* Co4Ni3Cu (No. 139): r2SCAN meta-GGA net spin moment 1.2 μ_B/atom
* LaCuAs2 (P4/nmm): r2SCAN meta-GGA net spin moment 0.0 μ_B/atom
* PoTe (No. 154): r²SCAN+rVV10 net spin moment 0.0 μ_B/atom
* 3R-AgInO2: HSE06 hybrid DFT net spin moment 0.0 μ_B/atom
* WMo3Se8 (P-6m2): HSE06+D3 net spin moment 0.0 μ_B/atom
* MnFeNi6 (No. 225): r2SCAN meta-GGA net spin moment 1.4 μ_B/atom
* Be2SeS (No. 115): r²SCAN+rVV10 net spin moment 0.0 μ_B/atom
* Sc3C4 (P4/mnc): r2SCAN meta-GGA net spin moment 0.0 μ_B/atom